Calculated properties

With r2SCAN, we obtain for CsKLiAlH₆ (F4̄3m) (remark: doubtful: the cell and its end members may not have kept one structure) an energy of mixing from K2LiAlH6 and Cs2LiAlH6 in the Fm-3m structure of 20.02 meV/atom.